Crystal & System & Functional & Remark & Result \\
\hline
Ir in place of one Al atom 4.1 Å below the Al/Co-terminated CoAl(110) surface & - & RPBE on rescaled rev-vdW-DF2 geometries & the same calculation in rev-vdW-DF2 missed its lab check on pure metals & energy to replace one aluminum atom with iridium using the elemental solids as reservoirs 2.17 eV \\
Ga-doped Ti(0001) (one substitutional dopant, site 2.2 Å below the surface) & - & r²SCAN+rVV10 on rescaled rev-vdW-DF2 geometries & the same calculation in rev-vdW-DF2 missed its lab check on pure metals; magnetic, but relaxed without spin & substitution energy E$_{sub}$ with GaH$_3$ gas minus 3/2 H$_2$ as the Ga reservoir and solid Ti as the Ti reservoir -2.66 eV; E$_{segr}$ from a like site at 4.5 Å depth to this site (negative if exothermic) 0.20 eV \\
Sc-substituted Al$_3$Ta(110) (Al-terminated, one Al → Sc, site depth 5.3 Å) & - & BEEF-vdW on rescaled rev-vdW-DF2 geometries & the same calculation in rev-vdW-DF2 missed its lab check on pure metals & energy to replace one aluminum atom with scandium using the elemental solids as reservoirs 1.04 eV \\
one substitutional rhodium atom on the titanium sublattice 2.8 Å beneath the Si/Ti-terminated (131) facet of TiSi$_2$ in the C54 structure & axes a < b < c & BEEF-vdW on rescaled rev-vdW-DF2 geometries & the same calculation in rev-vdW-DF2 missed its lab check on pure metals & energy to replace one titanium atom with rhodium using the elemental solids as reservoirs 0.61 eV; E$_{segr}$ from a like site at 4.6 Å depth to this site (negative if exothermic) 0.28 eV \\
Ir_Al in γ-TiAl(110) (Al termination, depth 2.7 Å) & indices of the four-atom cell & r²SCAN+rVV10 on rescaled rev-vdW-DF2 geometries & the same calculation in rev-vdW-DF2 missed its lab check on pure metals; the slab may have a lower magnetic state & energy to replace one aluminum atom with iridium using the elemental solids as reservoirs -1.07 eV; E$_{segr}$ from a like site at 5.5 Å depth to this site (negative if exothermic) -0.05 eV \\
Ir in place of one Nb atom 1.2 Å below the Si-terminated NbSi2(10-12) surface & - & RPBE on rescaled rev-vdW-DF2 geometries & the same calculation in rev-vdW-DF2 missed its lab check on pure metals & energy to replace one niobium atom with iridium using the elemental solids as reservoirs 0.02 eV; E$_{segr}$ from a like site at 4.1 Å depth to this site (negative if exothermic) -0.95 eV \\
B on Ti's site in amorphous TiB2 & mean over sites & r2SCAN & not checked against measurements; a learned potential made the glass & E$_{sub}$ with μ_B and μ_Ti set to the bulk elements 3.68 eV \\
Sb in place of one Sc atom 2.6 Å below the Sc-terminated ScSi(010) surface & axes c < a < b & BEEF-vdW on rescaled rev-vdW-DF2 geometries & the same calculation in rev-vdW-DF2 missed its lab check on pure metals & substitution energy E$_{sub}$ with SbH$_3$ gas minus 3/2 H$_2$ as the Sb reservoir and solid Sc as the Sc reservoir 1.76 eV; E$_{segr}$ from a like site at 4.8 Å depth to this site (negative if exothermic) -0.21 eV \\
iodine replacing one aluminum atom in the outermost layer of the (110) surface of RuAl terminated by aluminum and ruthenium & I relaxes off the site & BEEF-vdW on rescaled rev-vdW-DF2 geometries & the same calculation in rev-vdW-DF2 missed its lab check on pure metals & energy to replace one aluminum atom with iodine, referred to gaseous HI less half a molecule of H$_2$ and to solid aluminum 0.41 eV; E$_{segr}$ from a like site at 4.2 Å depth to this site (negative if exothermic) -2.95 eV \\
Ir_Mo in Mo$_3$Si(110) (Si-terminated, site depth 2.4 Å) & - & RPBE on rescaled rev-vdW-DF2 geometries & the same calculation in rev-vdW-DF2 missed its lab check on pure metals & energy to replace one molybdenum atom with iridium using the elemental solids as reservoirs 0.40 eV; E$_{segr}$ from a like site at 4.1 Å depth to this site (negative if exothermic) -0.29 eV \\
Rh-doped Cu(100) (one substitutional dopant, site 1.8 Å below the surface) & - & rev-vdW-DF2 & this method missed its lab check on pure metals & energy to replace one copper atom with rhodium using the elemental solids as reservoirs 0.05 eV; E$_{segr}$ from a like site at 5.4 Å depth to this site (negative if exothermic) 0.07 eV \\
Sb in place of one Ni atom 2.0 Å below the ferromagnetic Ni(111) surface & - & BEEF-vdW on rescaled rev-vdW-DF2 geometries & the same calculation in rev-vdW-DF2 missed its lab check on pure metals & substitutional formation energy E$_f$ (μ_Sb from gaseous SbH$_3$ minus 3/2 H$_2$, μ_Ni from ferromagnetic solid Ni) -1.36 eV; E$_{segr}$ from a like site at 4.0 Å depth to this site (negative if exothermic) 0.01 eV \\